Ru2NiSn [No. 123] by HISS (remark: without LO-TO splitting) => highest zone-center phonon frequency 285 cm-1
V6WSi [No. 200] by r2SCAN+rVV10 => formation energy -0.2 eV/atom
TiSeS [No. 115] by HSE06+D3(BJ) => calculated band gap 1.3 eV
YLuAu2In4 [No. 38], at the lattice parameters of YLuNi2In4 by DFT-HSE06 => calculated band gap 0.0 eV
Hf3V2C4N [No. 160] by DFT-PBEsol => lattice constant a 3.143 Å, lattice constant c 37.65 Å, density 10.81 g/cm³, mean distance to the nearest neighbour 2.185 Å
NiPd3Au3Al [Ama2] by DFT-r2SCAN (remark: doubtful) => density of states within about 0.4 eV of the Fermi level 0.436 states/eV per atom
Ca3SnO5 [No. 140] by rev-vdW-DF2 => mean electron effective mass 0.38 m_e
TaW3Cu2 [Cmmm] by DFT-r2SCAN => bulk modulus 233 GPa
orthorhombic ZnGeN2 [Pna21], +1% uniaxial strain along [001] by DFT-PBEsol => mean electron effective mass 0.18 m_e
Mo3Rh4Ir [No. 35] by OFR2 => formation energy -0.1 eV/atom
TaNb2N3 [No. 155] by DFT-r2SCAN => density 10.45 g/cm³, mean distance to the nearest neighbour 2.224 Å, lattice constant a 5.105 Å, lattice constant c 8.638 Å, mean distance from the Nb site to its 6 nearest neighbours 2.232 Å
copper(I) dicyanamide [No. 63], +1.2% [001]/[100] shear strain by HSE06+D3(BJ) => onset of strong absorption (10 per μm) 3.871 eV, reflectance at 589 nm 13.18 %, refractive index at 589 nm 2.140, extinction coefficient at 589 nm 0.000, refractive index at 193 nm 2.179, extinction coefficient at 193 nm 1.330